Simulation summary

compound, symmetry, case, theory, result
LiInO2, I41/amd, -, ensemble Monte Carlo (on r²SCAN's valleys corrected by HSE06), mean velocity of electrons over their first 50 nm at 300 kV/cm 1.61 10⁷ cm/s; drift velocity of electrons at 300 kV/cm 1.69 10⁷ cm/s
cubic tin dioxide, "Pa-3, no. 205", -, ensemble Monte Carlo (on r²SCAN's valleys corrected by HSE06), mean velocity of electrons over their first 50 nm at 300 kV/cm 3.01 10⁷ cm/s; drift velocity of electrons at 300 kV/cm 2.81 10⁷ cm/s
PbGe3O8, "Cmmm, no. 65", "bands: hse06, direction: fastest, kelvin: 300, field: 300, length: 50", ensemble Monte Carlo (on r²SCAN's valleys corrected by HSE06), mean velocity of electrons over their first 50 nm at 300 kV/cm 3.02 10⁷ cm/s; electron mobility along the field by Monte Carlo 430 cm²/(V s)